Computed values

tungsten oxide (WO3) (space group Pnma, #62), temperature: 300 by Boltzmann equation in PET-MAD, on a structure that the potential relaxed and DFT didn't => proportion of lattice thermal conductivity due to interband phonon tunnelling at room temperature (Boltzmann transport, machine-learned interatomic potential) 5 %, four-phonon scattering rate normalized to the total rate for heat-carrying phonons at room temperature (BTE with MLP force constants) 12 %, MFP below which phonons contribute 50% of κ_lat at room temperature (ML potential, BTE) 14.5 nm